Simulation summary

| Compound | System | Theory | Remark | Result |
|---|---|---|---|---|
| C on O's site near the interface of amorphous SiO2 on amorphous InGaZnO4 (model 2) | 1.7 Å into the amorphous SiO2 from interface 1 | HSE | one site in one model; this method missed its lab check | +2/+1 CTL referenced to the VBM of amorphous InGaZnO4 1.82 eV |
| V_O–N complex near the a-Al2O3/a-InGaZnO4 interface | 2.0 Å into the amorphous Al2O3 from interface 1 | HSE | one site in one model; the glass itself may hold the carrier; includes a wider rearrangement of the stack; this method missed its lab check | +2/-1 CTL referenced to the VBM of amorphous InGaZnO4 1.79 eV |